GGA-PBEsol run on Hf2IrAl3 (R-3m), neutral Hf-on-Ir antisite, 24-atom cell finished: near-Fermi-level density of states (DOS, window half-width ≈ 0.4 eV) = 0.742 states/eV per atom
HSE06 run on Ba3Ga2Si2 (C2/m), Ge substitutional on Si, site fraction 1/10 finished: near-Fermi-level density of states (DOS, window half-width ≈ 0.4 eV) = 0.313 states/eV per atom
r2SCAN+rVV10 run on Y2Fe2Ga (P2/m) finished: near-Fermi-level density of states (DOS, window half-width ≈ 0.4 eV) = 0.816 states/eV per atom
HSE06 run on Ta6Al7 (R-3m) finished: near-Fermi-level density of states (DOS, window half-width ≈ 0.4 eV) = 0.501 states/eV per atom